hybrid DFT (HSE06) run on ScFrSe₂ (space group R3̄m) finished: mean atomic volume = 30.0 Å^3/atom
GW (G₀W₀@r2SCAN) run on Nb₂ScLaO₈ (space group I4̄) finished: calculated E_g (direct) = 5.431 eV
DFT (r2SCAN) run on ZnPb₄S₃Se₂ (space group I4mm) finished: mass per unit volume = 7.236 g cm⁻³, average distance from each atom to its closest neighbor = 2.660 Å, cell parameter a = 4.222 Å, avg. NN distance at the Zn site (6 neighbors) = 2.801 Å
DFT (r2SCAN) run on HgBe₃Te₄ (space group P4̄3m), +3% biaxial strain parallel to (110) (remark: without LO-TO splitting) finished: highest Γ-point phonon frequency = 454 cm^-1